Calculated properties

formula & symmetry & case & method & remark & result \\
\hline
orthorhombic AgTbBaTe$_{3}$ & Cmcm & - & GGA-PBEsol & not the ground state & lattice constant a 4.466 Å; lattice constant b 14.79 Å; lattice constant c 11.30 Å \\
L12 Ni$_{3}$Cr & - & neutral O at an interstitial site, 32-atom cell & MS0 & - & density of states within about 0.4 eV of the Fermi level 0.915 states/eV per atom; spin polarisation near the Fermi level 46.19 %; net spin moment of the cell 21.12 μB; largest spin moment on one atom 2.801 μB \\
monoclinic RhCa$_{2}$F$_{8}$(0 0 1) slab & C2/m & 12.7 Å film & r2SCAN meta-GGA & - & ionization potential 6.50 eV \\
tetragonal Rh$_{3}$RuHf$_{4}$ & I4/mmm & - & HISS & - & calculated band gap 0.00 eV \\